First-principles data

DFT (PBE) run on Be1 C1 Ge1 Te1 in I2₁2₁2₁, same cell size and shape as BeSnCTe (remark: doubtful) finished: electronic density of states near the Fermi level (within about 0.2 eV) = 0.126 states/eV per atom